DFT results

## ScAl (space group Pm-3m), B trapped at a vacancy of Al, B next to 8 Sc and 6 Al
RPBE on rescaled r2SCAN geometries results
remark: not checked against measurements
interstitial B–vacancy binding energy without zero-point correction (positive = attractive): 0.45 eV
vacancy trap binding energy for the boron interstitial (attraction positive, r2SCAN ZPVE included): 0.52 eV

## MoN (space group Pnma), B trapped at a vacancy of N, B next to 6 Mo
r²SCAN results
remark: not checked against measurements
interstitial B–vacancy binding energy without zero-point correction (positive = attractive): 4.31 eV
binding energy E_b between the vacancy and the B interstitial (zero-point vibrations included, positive if binding is favourable): 4.32 eV

## Ti2N (space group P42/mnm, no. 136), B at a vacancy trap on the Ti sublattice, B in 1-fold N coordination
r2SCAN+rVV10 on rescaled r2SCAN geometries results
remark: not checked against measurements
interstitial B–vacancy binding energy without zero-point correction (positive = attractive): 0.27 eV
vacancy trap binding energy for the boron interstitial (attraction positive, r2SCAN ZPVE included): 0.29 eV